Simulation summary

When a neutral Ge vacancy in tetragonal BaZn₂GeSi (I4mm) (supercell size: 25 atoms, reference: pure elements) is calculated with rev-vdW-DF2 (remark: doubtful: it includes the strain energy of another functional's geometry), the E_f is 1.70 eV.

When a neutral Ir vacancy in orthorhombic TiIrGe (Pnma) (supercell size: 24 atoms, reference: pure elements) is calculated with SevenNet-0 (machine-learned potential), the E_f is 1.02 eV.

When a neutral Cu interstitial in Ge3P4 (P-43m) (28-atom cell, Ge-rich) is calculated with DFT-HSE06 (remark: doubtful: it includes the strain energy of another functional's geometry), the E_f is -0.63 eV.

When a neutral S vacancy in orthorhombic Sr₃SSe₂ (Immm) (supercell size: 30 atoms, reference: pure elements) is calculated with DFT-r2SCAN, the E_f is 5.32 eV.

When a neutral Cd vacancy (site 1 of 4) in tetragonal ordered Cd₀.₆₂₅Hg₀.₃₇₅Te (P4̄) (supercell size: 32 atoms, reference: pure elements) is calculated with DFT-PBEsol, the E_f is 2.14 eV.

When a neutral Zn interstitial in Cd2Zn4S3Se3 (P3m1) (48-atom cell, from the pure elements) is calculated with DFT-PBEsol (remark: doubtful), the E_f is 1.99 eV.

When a neutral Bi vacancy (site 1 of 2) in Y5SbBi4 (Immm) (30-atom cell, from the pure elements) is calculated with r2SCAN+SOC (remark: doubtful: it includes the strain energy of another functional's geometry), the E_f is 3.26 eV.

When a neutral C interstitial in Ti8Sn (I4/mmm) (27-atom cell, Sn-rich) is calculated with DFT (LDA) (remark: doubtful: it includes the strain energy of another functional's geometry), the E_f is -2.16 eV.

When a neutral Pb-on-Se antisite in Pb7S2Se2Te3 (P-1) (28-atom cell, from the pure elements) is calculated with SOGGA (remark: doubtful: it includes the strain energy of another functional's geometry), the E_f is 2.50 eV.

When neutral H in an interstitial position in hexagonal NiCu₁₅ (P6̄m2) (Cu-rich limit, 48-atom supercell) is calculated with DFT-PBEsol, the E_f is 0.00 eV.

We ran DFT-r2SCAN on a neutral Co vacancy (site 1 of 2) in IrCo6Ni (P-6m2) (24-atom cell, from the pure elements) and found that its E_f is 1.85 eV.

When a neutral Ga vacancy in tetragonal Li₂TlGaSe₄ (I4̄) (supercell size: 64 atoms, reference: pure elements) is calculated with DFT-r2SCAN, the E_f is 4.28 eV.

When a neutral La vacancy in antiperovskite La₃InN (Pm3̄m) (supercell size: 40 atoms, reference: pure elements) is calculated with DFT (LDA) (remark: doubtful: it includes the strain energy of another functional's geometry), the E_f is 2.66 eV.

When a neutral Cl vacancy (site 3 of 3) in triclinic KMnCl₃ (P1̄) (supercell size: 30 atoms, reference: pure elements) is calculated with DFT-PBEsol, the E_f is 3.68 eV.

When a neutral H interstitial in Au5Al (P-62m) (36-atom cell, Au-rich) is calculated with BEEF-vdW (remark: doubtful: it includes the strain energy of another functional's geometry), the E_f is 1.47 eV.

We ran DFT-r2SCAN on a neutral In vacancy (site 2 of 2) in rhombohedral YIn₃Te₄ (R3̄m) (supercell size: 32 atoms, reference: pure elements) and found that its E_f is 0.07 eV.